Calculated properties

Compound, Symmetry, Case, Functional, Result
BaAg2GaGe, #107, -, DFT (r2SCAN), mean density of states in a window of roughly ±0.2 eV centred on EF 0.377 states/eV per atom; isotropic shear modulus μ (Hill approximation) 28.70 GPa; E_Hill 74.31 GPa; C11 108.3 GPa; C12 18.65 GPa; C13 50.09 GPa
CoGe2, #189, -, DFT (PBEsol), mean density of states in a window of roughly ±0.2 eV centred on EF 0.777 states/eV per atom; maximum spin magnetic moment on a single atom 0.466 μB
Mo2TaVC2, Cm, -, hybrid DFT (HSE06), computed E_gap 0.00 eV
CdAlSbSe, R3m, on the lattice of CdAlSbS, DFT (r2SCAN), computed E_gap 1.09 eV
Sr2CaAl, #99, -, OFR2, computed E_gap 0.00 eV
dehydroxylated pyrophyllite (Al2Si4O11), -, biaxially strained by +2.25% in the (001) plane, DD-PBE0, computed E_gap 8.52 eV
Ca2Pd3Au, R-3m, -, DFT (PBEsol), cell volume per atom 18.9 Å³/atom
Ge3Si2, R-3m, -, DFT (r2SCAN), "calculated density 4.212 g/cm³; average distance from each atom to its closest neighbor 2.391 Å; cell length a 3.941 Å; c-axis length 48.20 Å; ⟨dNN⟩ (Ge site, 4-fold coordination) 2.421 Å"